First-principles data

When the V_Sb⁰ defect (site 2 of 2) in Al8PAs5Sb2 (Pm) (periodic cell with 64 atoms) is calculated with DFT-PBEsol, the total spin moment m_s of the cell is 1 Bohr magnetons and the maximum site-projected spin moment is 0.161 Bohr magnetons.

We ran rMS-RPBEl on the Re_Zn defect (site 2 of 2) in 4H-ZnS (1-in-16 replacement) and found that its total spin moment m_s of the cell is 1.001 Bohr magnetons and its maximum site-projected spin moment is 0.596 Bohr magnetons.

We ran OFR2 on the Ge_W defect in scheelite-type BaWO4 (12.5% Ge substitution) and found that its total spin moment m_s of the cell is 2.002 Bohr magnetons and its maximum site-projected spin moment is 0.379 Bohr magnetons.

We ran DFT-PBEsol on Lu substituting for Ca in PbFCl-type CaHCl (P4/nmm) (1 in 8) (remark: doubtful: the moment doesn't fit the electron count, so bands are partly filled on this k-mesh) and found that its total spin moment m_s of the cell is 0.703 Bohr magnetons and its maximum site-projected spin moment is 0.101 Bohr magnetons.

When the Ba_Sr defect in Sr3ScCrO6 (R-3c) (8.33% Ba substitution) is calculated with MGGAC (remark: not the ground state), the total spin moment m_s of the cell is 12 Bohr magnetons and the maximum site-projected spin moment is 2.782 Bohr magnetons.

When the Pb_Y defect (site 2 of 2) in Y2MnSnO6 (R3) (1-in-8 replacement) is calculated with DFT-PBEsol, the total spin moment m_s of the cell is 19 Bohr magnetons and the maximum site-projected spin moment is 3.907 Bohr magnetons.

When the Va_O⁰ defect (next to 2 Ti and 2 V) in V4HfTiO10 (Amm2) (periodic cell with 48 atoms) is calculated with TASK, the total spin moment m_s of the cell is 24 Bohr magnetons and the maximum site-projected spin moment is 1.995 Bohr magnetons.

When H substituting for O (site 2 of 2) in YBiV2O8 (I-4m2) (4.17% H) is calculated with DFT-r2SCAN, the total spin moment m_s of the cell is 1 Bohr magnetons.